| Formula | Space group | System | Functional | Remark | Result |
|---|---|---|---|---|---|
| Zn$_6$SeTe$_5$ | P3m1 | - | DFT-PBE | - | theoretical E$_{gap}$ 0.78 eV |
| LuHf2Zr | Pmm2 | - | DFT-PBEsol | - | bulk modulus 91 GPa |
| KAgBr$_2$ | P-3m1 | -1.5% (0001) biaxial strain | DFT-PBEsol | - | strain energy E$_s$ 1.896 meV per atom; mean biaxial stress (tension positive) -0.694 GPa |
| TiTa$_3$Co$_8$ | P-4m2 | -1% (001) biaxial strain | DFT-PBEsol | - | total magnetic moment per atom 0.18 Bohr magnetons per atom |
| Bi2Sb2Se3STe2 | Cm | - | PBEsol+D3(BJ) | - | electron effective mass 0.14 m0 |
| SrBaRhO$_4$ | I4mm | +2.4% (001) biaxial strain | DFT (r2SCAN) | doubtful | total magnetic moment per atom 0.16 Bohr magnetons per atom |
| 1T-SnSe2 | P-3m1 | +3% biaxial strain in the (0001) plane, other dimensions held | SevenNet-0+D3(BJ) (machine-learned potential) | - | strain energy E$_s$ 15.92 meV per atom; mean biaxial stress (tension positive) 3.164 GPa |
| LiPb | P4/mmm | - | DFT-PBEsol | doubtful: the k-mesh, or the interpolation on it, may be too coarse | length of lattice vector a 3.475 Å; c 3.582 Å |